DFT (r2SCAN) run on HfSiO4 [I41/amd], N on O's site next to N on O's site, charge 0 (remark: such values missed their lab check) finished: initial-state O 1s binding-energy shift from the perfect crystal (one atom 5.5 Å from the defect's centre) = 0.27 eV
DFT (r2SCAN) run on monoclinic HfO2 [P21/c], N on O's site, charge -1, on the O site with 4 Hf at 2.14 to 2.25 Å (remark: such values missed their lab check) finished: initial-state O 1s binding-energy shift from the perfect crystal (one atom 2.6 Å from the defect's centre, the lower in value of 2 sorts there) = -0.34 eV, initial-state O 1s binding-energy shift from the perfect crystal (one atom 2.6 Å from the defect's centre, the higher in value of 2 sorts there) = -0.27 eV, initial-state O 1s binding-energy shift from the perfect crystal (mean over 2 atoms 2.7 Å from the defect's centre) = -0.23 eV, initial-state O 1s binding-energy shift from the perfect crystal (one atom 2.8 Å from the defect's centre) = -0.24 eV, initial-state O 1s binding-energy shift from the perfect crystal (mean over 3 atoms 3.0 Å from the defect's centre) = -0.21 eV, initial-state O 1s binding-energy shift from the perfect crystal (one atom 3.3 Å from the defect's centre) = -0.23 eV
DFT (r2SCAN) run on sinoite (disilicon dinitride oxide), substitutional Ge impurity at the Si site (Ge_Si), q = 0 (remark: such values missed their lab check) finished: initial-state O 1s binding-energy shift from the perfect crystal (one atom 1.8 Å from the defect's centre) = -0.02 eV, initial-state N 1s binding-energy shift from the perfect crystal (mean over 3 atoms 1.8 Å from the defect's centre) = 0.22 eV, initial-state Si 2p binding-energy shift from the perfect crystal (mean over 4 atoms 3.0 Å from the defect's centre) = -0.02 eV, initial-state Si 2p binding-energy shift from the perfect crystal (mean over 2 atoms 3.1 Å from the defect's centre) = -0.01 eV, initial-state Si 2p binding-energy shift from the perfect crystal (one atom 3.2 Å from the defect's centre) = -0.13 eV, initial-state N 1s binding-energy shift from the perfect crystal (mean over 2 atoms 3.2 Å from the defect's centre) = 0.06 eV
DFT (r2SCAN) run on monoclinic gallia, C–N defect pair (C_O–N_O), q = +1, 3-fold coordinated O site, host O–Ga bond lengths 1.84–1.94 Å (remark: such values missed their lab check) finished: initial-state O 1s binding-energy shift from the perfect crystal (one atom 2.8 Å from the defect's centre, the lower in value of 2 sorts there) = 0.06 eV, initial-state O 1s binding-energy shift from the perfect crystal (mean over 3 atoms 2.8 Å from the defect's centre, the higher in value of 2 sorts there) = 0.15 eV, initial-state O 1s binding-energy shift from the perfect crystal (one atom 3.2 Å from the defect's centre, the lower in value of 2 sorts there) = 0.22 eV, initial-state O 1s binding-energy shift from the perfect crystal (one atom 3.2 Å from the defect's centre, the higher in value of 2 sorts there) = 0.29 eV, initial-state O 1s binding-energy shift from the perfect crystal (one atom 3.6 Å from the defect's centre) = 0.63 eV, initial-state O 1s binding-energy shift from the perfect crystal (one atom 3.7 Å from the defect's centre) = 0.55 eV
DFT (r2SCAN) run on low quartz (silicon(IV) oxide), Ge–P defect pair (Ge_Si–P_Si), q = +1 (remark: such values missed their lab check) finished: initial-state O 1s binding-energy shift from the perfect crystal (one atom 0.6 Å from the defect's centre) = 2.45 eV, initial-state O 1s binding-energy shift from the perfect crystal (one atom 2.2 Å from the defect's centre) = 2.39 eV, initial-state O 1s binding-energy shift from the perfect crystal (one atom 2.3 Å from the defect's centre) = 1.23 eV, initial-state O 1s binding-energy shift from the perfect crystal (one atom 2.6 Å from the defect's centre) = 2.38 eV, initial-state O 1s binding-energy shift from the perfect crystal (one atom 2.7 Å from the defect's centre, the lower in value of 2 sorts there) = 1.18 eV, initial-state O 1s binding-energy shift from the perfect crystal (one atom 2.7 Å from the defect's centre, the higher in value of 2 sorts there) = 2.36 eV
DFT (r2SCAN) run on ordered Hf0.5Zr0.5O2 [Pc, No. 7], substitutional Sb impurity at the Hf site (Sb_Hf), +1 charge state, polar o-phase, Hf and Zr ordered on alternate (001) planes (remark: such values missed their lab check) finished: initial-state O 1s binding-energy shift from the perfect crystal (one atom 3.5 Å from the defect's centre) = 0.14 eV, initial-state O 1s binding-energy shift from the perfect crystal (one atom 4.5 Å from the defect's centre) = 0.22 eV
DFT (r2SCAN) run on InGaZnO4 (indium gallium zinc oxide) [P2/m, No. 10], Sn–vacancy defect pair (Sn_In–V_Ga), q = -2 defect on the In lattice site with d(In–O) = 2.17–2.23 Å (×6), Ga/Zn row-ordered model (remark: such values missed their lab check) finished: initial-state O 1s binding-energy shift from the perfect crystal (one atom 4.3 Å from the defect's centre) = -1.24 eV
DFT (r2SCAN) run on alpha-aluminium oxide [R-3c, No. 167], Zn–H defect pair (Zn_Al–H_i), q = 0 (remark: such values missed their lab check) finished: initial-state O 1s binding-energy shift from the perfect crystal (one atom 2.8 Å from the defect's centre) = -0.15 eV, initial-state O 1s binding-energy shift from the perfect crystal (one atom 3.0 Å from the defect's centre) = 0.06 eV, initial-state O 1s binding-energy shift from the perfect crystal (one atom 3.7 Å from the defect's centre) = 0.02 eV, initial-state O 1s binding-energy shift from the perfect crystal (one atom 4.8 Å from the defect's centre) = 0.17 eV, initial-state O 1s binding-energy shift from the perfect crystal (one atom 5.0 Å from the defect's centre) = -0.25 eV